DFT results

Crystal, System, Theory, Remark, Ionisation energy (mean of both faces) [eV], EA (average of both surfaces) [eV], Calculated band gap (counting any surface states) [eV]
a free-standing (100) film of 6 cation layers cut from antipolar orthorhombic (Pbca) Hf0.5Zr0.5O2, "indexed on a 10.0 × 5.2 × 5.1 Å cell, Hf and Zr in alternate planes, at +1.5% biaxial strain, bare", r²SCAN+rVV10, not checked against measurements; the k-mesh can miss a band edge, 7.41, 3.36, 4.05